Simulation summary

r2SCAN, from the Fermi surface gives BaPaP2 [R-3m] an average unscreened plasma frequency of 1.69 eV.
r2SCAN, from the Fermi surface gives TaHfSe<sub>4</sub> [#10] an average unscreened plasma frequency of 3.51 eV.
r2SCAN+rVV10, from the Fermi surface predicts that LaTe<sub>5</sub> [#129] has an average unscreened plasma frequency of 6.80 eV.
PBEsol, from the Fermi surface predicts that Al<sub>5</sub>NaGe [#129] has an average unscreened plasma frequency of 6.40 eV.
r2SCAN+rVV10, from the Fermi surface predicts that Cu<sub>4</sub>TeS<sub>3</sub> [#215] has an average unscreened plasma frequency of 3.73 eV.
r2SCAN, from the Fermi surface gives Tl<sub>3</sub>Sc<sub>5</sub> [#140] an average unscreened plasma frequency of 1.71 eV.
r2SCAN, from the Fermi surface predicts that ZrKSe<sub>2</sub> [#194] has an average unscreened plasma frequency of 3.43 eV.
r2SCAN, from the Fermi surface gives Pt<sub>3</sub>RuCsP<sub>2</sub> [#38] an average unscreened plasma frequency of 2.20 eV.
r2SCAN+rVV10, from the Fermi surface predicts that Pt<sub>2</sub>Pr<sub>2</sub>Te [#166] has an average unscreened plasma frequency of 0.54 eV.
r2SCAN, from the Fermi surface gives PdFe<sub>3</sub> [#225] an average unscreened plasma frequency of 6.19 eV.
r2SCAN, from the Fermi surface predicts that antiperovskite PtMn<sub>3</sub>N has an average unscreened plasma frequency of 2.40 eV.
r2SCAN+rVV10, from the Fermi surface gives SnIn<sub>2</sub>Pt<sub>2</sub>Pd [#65] an average unscreened plasma frequency of 5.50 eV.
r2SCAN, from the Fermi surface gives Bf-titanium monoboride an average unscreened plasma frequency of 4.73 eV.
r2SCAN+rVV10, from the Fermi surface gives Sn<sub>2</sub>Sr [#63] an average unscreened plasma frequency of 5.29 eV.
PBEsol, from the Fermi surface gives Pt<sub>2</sub>PaTh [#14] an average unscreened plasma frequency of 2.13 eV.
r2SCAN+rVV10, from the Fermi surface predicts that InTi<sub>2</sub>B<sub>2</sub> [#187] has an average unscreened plasma frequency of 3.70 eV.
r2SCAN, from the Fermi surface predicts that Pt<sub>2</sub>Sc<sub>3</sub>Y<sub>2</sub> [#15] has an average unscreened plasma frequency of 1.90 eV.
r2SCAN, from the Fermi surface predicts that ZnPd<sub>2</sub>Mn [#139] has an average unscreened plasma frequency of 3.55 eV.
r2SCAN, from the Fermi surface gives Ca3GeN [Pm-3m] an average unscreened plasma frequency of 2.92 eV.
r2SCAN+rVV10, from the Fermi surface predicts that LaAuBi2 [P4/nmm] has an average unscreened plasma frequency of 4.35 eV.
r2SCAN, from the Fermi surface predicts that Ti<sub>2</sub>PTe<sub>2</sub> [#166] has an average unscreened plasma frequency of 3.31 eV.
r2SCAN+rVV10, from the Fermi surface gives MnBa<sub>3</sub>N<sub>3</sub> [#176] an average unscreened plasma frequency of 1.59 eV.
r2SCAN, from the Fermi surface predicts that pentatungsten trisilicide (W<sub>5</sub>Si<sub>3</sub>) [#140] has an average unscreened plasma frequency of 3.63 eV.
r2SCAN, from the Fermi surface predicts that L12 FeNi3 [Pm-3m] has an average unscreened plasma frequency of 6.97 eV.